Within PET-OMat-S (machine-learned potential), hexagonal intermetallic AuInBi (space group #186) (remark: without LO-TO splitting) is found to have a highest Γ-point phonon frequency of 116 cm-1. Within DSH, monoclinic HfZrSSe₃ (space group #10) is found to have a computed widest gap in the density of states around EF of 1.104 eV and a computed HOMO-LUMO gap of 1.104 eV.